First-principles data

Calculations on Au on Si's site next to C on Si's site in diamond cubic Si (Fd-3m) (charge 0, spin 1/2, about Cs symmetry, nucleus: Si with 4 Si at 2.35 to 2.37 Å, 3.88 Å from the atom with the most spin, mean of 2 alike) with DFT-HSE06 (remark: the isotropic part lacks core polarization) yield a principal ²⁹Si hyperfine value (smallest in size) of -19.1 MHz, a principal ²⁹Si hyperfine value (middle in size) of -19.7 MHz and a principal ²⁹Si hyperfine value (largest in size) of -33.5 MHz.